formula & space group & system & functional & remark & result \\
\hline
F-transfer step from adsorbed CF3 to the Rh(100) surface, CF3* → CF2* + F* & - & - & harmonic transition-state theory on RPBE//rev-vdW-DF2 & - & log10 of the rate constant of the forward reaction in s⁻¹ at 200 °C 8.7; log10 of the rate constant of the forward reaction in s⁻¹ at 300 °C 9.5; log10 of the rate constant of the forward reaction in s⁻¹ at 400 °C 10.0; log10 of the site-normalized backward rate constant in s⁻¹ at unit coverages, 300 °C 5.8 \\
sinoite (Si2N2O) & - & complex formed by a fluorine atom occupying an oxygen lattice site and a silicon monovacancy, defect charge -1, C1 point symmetry & RPBE at r²SCAN's lattice & - & F-Si bond distance at the defect site 1.602 Å \\
OH⁻ attack on a WO2(OH)-OWO2OH cluster representing WO3 with W–O bond rupture in aqueous medium & - & with 4 extra water molecules treated explicitly, 1 mol L⁻¹ etchant, via hydrolysis & B3LYP-D4/C-PCM & this method missed its lab check; the metal has fewer neighbors than in many solids, so may react far more easily than its film; the metal may hold too few waters; ωB97M-V's barriers on metals are below measured ones; forms with a further bridge, which can be much lower, were left out & G(top) − G(bottom) at 25 °C for the two points that set the ωB97M-V barrier 53.8 kJ mol⁻¹ \\
α-Al2O3 & No. 167 & complex formed by a gallium atom occupying an aluminum lattice site and a magnesium atom occupying an aluminum lattice site, charge +1, spin 1, about C1 symmetry, nucleus: Mg with 6 O at 1.94 to 2.34 Å, part of the defect, 2.34 Å from the atom with the most spin & HSE06 & - & e²qQ/h for ²⁵Mg 11.4 MHz; EFG asymmetry (Vxx − Vyy)/Vzz 0.23; spin density integrated over the atom's Voronoi cell 0.004 electrons; integrated s spin density inside the atomic PAW sphere -0.001 electrons; d-orbital spin population in the atom's PAW sphere 0.001 electrons \\
hexagonal TaN & No. 187 & one P atom captured by the N monovacancy, P with 6 Ta and 8 N neighbors, incl. vacancy formation, μ_P from PH3 with H2 released, μ_N from pure N & r2SCAN & not checked against measurements & dissolution energy neglecting zero-point vibrations 3.30 eV; ZPE-corrected solution energy 3.16 eV \\
intermediate II of the aqueous-phase hydrolysis of Si–Ge in Si(GeH3)(OH)2–GeH3 (SiGe cluster) & - & 6 further explicit waters, in pure water, associative path; at this point: with the bond broken and a new group on the center & B3LYP-D4/C-PCM & - & r(Si–Ge_leaving) 4.126 Å \\
h-BN & - & complex formed by an oxygen atom occupying a nitrogen lattice site and a boron monovacancy, at the measured lattice, charge -1, spin 1/2, about C2v symmetry, nucleus: B with 3 N at 1.39 to 1.47 Å, 1.39 Å from the atom with the most spin, mean of 2 alike & PBEsol on HSE06 geometries & - & ¹¹B isotropic HFCC -3.94 MHz; ¹¹B anisotropic hyperfine constant b (A∥ = a + 2b) 3.21 MHz; CQ(¹¹B) 3.34 MHz; spin density integrated over the atom's Voronoi cell 0.001 electrons \\
clean Ge(001)-(2×1) surface & - & band of the symmetric As-H stretch of AsH2 bonded to Ge (one mode per cell) at the reacting site after the step AsH3(g) → AsH2* + H* (at the two atoms of one dimer (bare Ge and bare Ge)), 2.6 nm² per periodic cell & r²SCAN+rVV10 & the product may have lower forms & harmonic frequency 2129 1/cm; Morse-estimated fundamental ν01 2049 1/cm; ν̃_harm with H replaced by ²H 1515 1/cm \\
amorphous In-Zn oxide (In:Zn = 2:1) & - & Zn atom (neighbours O at 1.92, 1.96 and 2.01 Å; nearest metal In at 2.73 Å; 1.93 Å from the defect) at an O vacancy with one H 2.6 Å away (charge 0; as H on metal; the missing O was bonded to 3 In and 1 Zn; the metals nearest to the vacant site are In at 1.8 Å, Zn at 1.9 Å, In at 2.2 Å, In at 2.7 Å and In at 3.4 Å) & LAK on r²SCAN geometries & not checked against measurements; a learned potential made the glass; the structure isn't a minimum in HSE06; it may ionize in a larger cell; the isotropic part lacks core polarization; this form is never the stable one in HSE06 & isotropic HFCC of ⁶⁷Zn 135 MHz; ⁶⁷Zn HFC tensor principal value of least magnitude 122 MHz; intermediate-magnitude principal component of the zinc-67 hyperfine interaction 128 MHz; largest-magnitude ⁶⁷Zn A-tensor principal component 156 MHz \\
gaseous BCl2(NC4H8) & - & name: dichloro(pyrrolidino)borane & B2GP-PLYP-D3(BJ)//ωB97X-D3(BJ) & not checked against measurements; the ion is at best metastable; a dipole-bound anion wouldn't show in this basis & AEA -0.69 eV \\
clean rutile SnO2(110) surface after O → 2 F exchange at 3.1 O sites per nm² & - & reaction O(surface) + 2 HF(g) → 2 F(surface) + H2O(g), 1.29 nm² slab cell & (RPA+rSE)@PBEsol//r²SCAN+rVV10 & not checked against measurements; sensitive to the slab's thickness & mean energy change of the reaction on going from zero to this coverage -1.80 eV \\
a-In–Ga–Zn–O with cation ratio In:Ga:Zn = 1:2:1 & - & Ga atom (bonded to 4 O at 1.84 to 1.93 Å), undefected host, quenched structure no. 6 & LAK on r²SCAN geometries & such values missed their lab check; a learned potential made the glass & C_Q (e²qQ/h) of ⁷¹Ga 22.9 MHz \\
Si-N bond-breaking reaction in wet etching of silicon nitride by aqueous H3PO4 plus H3O⁺ (cluster model Si(NHSiH3)2(NH2)-NH2) & - & 3 additional explicit water molecules, 1 M preassociated etchant, associative pathway & ωB97M-V/SMD//B3LYP-D4 & this method missed its lab check & G(reactant complex) − G(separated reactants) at 25 °C -15.7 kJ mol⁻¹; first transition-state free energy referenced to the reactants at infinite separation (silicon–oxygen bond formation, 25 °C) -14.4 kJ mol⁻¹; G_rel of the intermediate (adduct, 25 °C, separated reactants as reference) -85.3 kJ mol⁻¹; ΔG(isolated reactants → transition state 2) for cleavage of the Si–N bond at 25 °C -60.6 kJ mol⁻¹; ΔG of the product complex vs. separated reactants (25 °C) -111.6 kJ mol⁻¹ \\
bare NiAl(110) & - & ordered monolayer of the phosphonic acid C6H7O3P (R-PO(OH)2 → RPO3H* + ½ H2, R = phenyl), 4.33 molecules per nm², 2 per cell & rev-vdW-DF2 & this kind of calculation missed its lab check; such tilts were far too large & mean θ_tilt (tail axis to surface normal) 32 deg \\
amorphous In-Zn-O with In:Zn = 5:1 & - & O atom (bonded to 3 In and 1 Zn at 1.98 to 2.39 Å), undefected host, quenched structure no. 3 & r²SCAN with semicore states & such values missed their lab check; a learned potential made the glass & C_Q (e²qQ/h) of ¹⁷O 1.64 MHz \\
amorphous Ga-Zn-O with Ga:Zn = 2:1 & - & O atom (bonded to 2 Ga and 1 Zn; 3.87 Å from the defect) at interstitial H (charge +1; as a hydroxyl; nearest metals Zn at 2.4 Å, Ga at 2.4 Å, Ga at 2.5 Å, Zn at 2.6 Å and Ga at 2.7 Å) & LAK on r²SCAN geometries & such values missed their lab check; a learned potential made the glass & C_Q (e²qQ/h) of ¹⁷O 4.36 MHz \\